Q: What does r²SCAN give for amorphous Ru46W28N26 (without spin) (remark: a learned potential made the glass)?
A: The ⟨q_Bader(N)⟩ is -1.32 e, the ⟨q_Bader(Ru)⟩ is -0.07 e and the ⟨q_Bader(W)⟩ is 1.34 e.